DFT results

[HSE06] O₂Si≡Si• centre near the SiO2/Si(110) interface, 1.4 Å into the amorphous SiO2 from interface 1, total charge 0, reaction: Si-F + H2O → Si-OH + HF (remark: one path at one site in one model; not checked against measurements): E_IS − [E(neutral passivated site) + E(H2O, gas)] = -0.22 eV
[RPBE] Si dangling-bond defect of the Si_2O≡Si type near the interface of Al2O3 on Si(001), 0.6 Å into the Si from interface 2, the lower (001) face of Si against Al2O3, total charge 0, reaction: Si-F + H2O → Si-OH + HF (remark: one path at one site in one model; an end point may not be fully relaxed; not checked against measurements): E_IS − [E(neutral passivated site) + E(H2O, gas)] = -0.11 eV, energy at the top of the reaction barrier, taking the isolated uncharged passivated site plus H2O in vacuum as zero = 1.72 eV
[HSE06] germanium dangling bond back-bonded to three germanium atoms near the interface of HfO2 with Ge(001), 0.7 Å into the Ge from interface 2, the lower (001) face of Ge against HfO2, total charge 0, reaction: Ge-H + H2O → Ge-OH + H2 (remark: one path at one site in one model; may include a change elsewhere in the stack; not checked against measurements): E_IS − [E(neutral passivated site) + E(H2O, gas)] = -0.14 eV, energy at the top of the reaction barrier, taking the isolated uncharged passivated site plus H2O in vacuum as zero = 1.38 eV, FS energy vs. lone neutral passivated center and H2O(g) = -0.28 eV